{"compound": "am-InGaZnO₄", "system": "O atom (neighbours Ga at 1.88 Å (which has 4 O), Zn at 2.02 Å (3 O), Zn at 2.06 Å (5 O), In at 2.34 Å (3 O); 2.62 Å from the defect) at an O vacancy (charge 0; the missing O was bonded to 1 In, 1 Ga and 1 Zn; nearest metals In at 1.6 Å, Ga at 1.6 Å, Zn at 2.7 Å, Zn at 3.1 Å and Ga at 3.4 Å)", "method": "HSE06 on r²SCAN geometries", "remark": "such values missed their lab check; a learned potential made the glass", "¹⁷O quadrupole coupling C_Q (eQV_zz/h) [MHz]": -2.13, "ηQ": 0.54}